First-principles data

| formula | system | functional | remark | core-level Zn 2p3/2 binding energy (from the vacuum level of the adsorbate-free surface, calibrated to one measured line) [eV] |
|---|---|---|---|---|
| hydroxylated (0001) slab of wurtzite ZnO (bridging OH: 5.6 nm⁻²) | surface Zn atom (bonded to 3 O, and to S of the adsorbate; 1.1 Å below the adsorbate-free surface's top heavy atom) beside reacted EtSH (split into C2H5S (on Zn) and H (on O)), areal coverage of 0.92 per square nanometer | r2SCAN ΔSCF on r2SCAN+rVV10 geometries | its lab check passed, but had no case like this; the slab has an unscreened polarization field; the slab's own field lowers the top's lines by roughly 0.2 eV against the substrate's; its calibration, in a metal, may not carry over; other products may be lower | 1024.48 |
| a-InGaZnO4 (6.9 OH/nm²) | Zn atom (bonded to 2 Cl, and to 2 O of the surface) of intact adsorbed ZnCl2, areal coverage of 0.86 per square nanometer | r2SCAN ΔSCF on r2SCAN+rVV10 geometries | its lab check passed, but had no case like this; one small patch, and a learned potential made the glass; the surface is metastable, as it has a lower form; its calibration, in a metal, may not carry over; a bond of the surface opens | 1027.06 |